Znᵢ in Si (M_tot = 0 μ_B at q = +2, M_tot = 1 μ_B at q = +1) was studied in r2SCAN (remark: such barriers missed their lab check, and real ones can be far lower), where its hole capture barrier Eb (classical, CCD, initial charge state q = +1) equals 0.00 eV and its Marcus-theory energy barrier to hole capture, initial charge +1 equals 0.00 eV.